Calculated properties

crystal & symmetry & case & theory & remark & energy of substitution [eV] \\
\hline
Ba2Pd4AuGe3 & P-4m2 & Hg substituting for Au, 1 in 4 & r²SCAN & - & 0.0 \\
ε-Fe$_{5}$Al$_{8}$ & - & Bi$_{\mathrm{Fe}}$ (13-fold site), 1 in every 10 substituted & SCAN & doubtful: it includes the strain energy of another functional's geometry & 3.6 \\
D022 vanadium trialuminide & I4/mmm & Rh$_{\mathrm{Al}}$ (site 2 of 2), 1 in every 27 substituted & r²SCAN & - & -0.3 \\
Cs$_{2}$LiIrBr$_{6}$ & P$\bar{3}$m1 & Cl$_{\mathrm{Br}}$, 1 in every 18 substituted & HSE06 & - & -0.3 \\
calcium tellurate & Pbcn & S$_{\mathrm{O}}$ (next to 2 Te), 1 in every 32 substituted & SevenNet-l3i5+D3(BJ) (machine-learned potential) & - & 2.6 \\
MgZnSe2 & P3m1 & Cl substituting for Se (next to 1 Mg and 3 Zn), 1 in 18 & PBEsol & doubtful & 0.9 \\
GeBi$_{2}$Te$_{4}$ & R$\bar{3}$m & Sc$_{\mathrm{Ge}}$, 1 in every 4 substituted & HSE06 & doubtful: it includes the strain energy of another functional's geometry & -2.6 \\
TaSn$_{3}$S$_{8}$ & P$\bar{3}$m1 & As$_{\mathrm{S}}$ (site 4 of 4), 1 in every 24 substituted & PET-MAD-S 1.6 (machine-learned potential) & doubtful: it includes the strain energy of another functional's geometry & 2.3 \\
Al$_{6}$AsSb$_{5}$ & Cm & P$_{\mathrm{Sb}}$ (site 4 of 5), 1 in every 30 substituted & r²SCAN & - & -0.7 \\
Ta$_{6}$NbN$_{7}$ & Pm & W$_{\mathrm{Ta}}$ (site 2 of 3), 1 in every 12 substituted & r²SCAN & - & 1.9 \\
YSc3Sb4 & Cmmm & Zr substituting for Sc (site 1 of 2), 1 in 12 & HSE06 & - & 0.7 \\
Cs$_{2}$PbZn$_{2}$S$_{4}$ & C2/m & Cl$_{\mathrm{S}}$ (3-fold site), 1 in every 12 substituted & HSE06 & doubtful: it includes the strain energy of another functional's geometry & 0.8 \\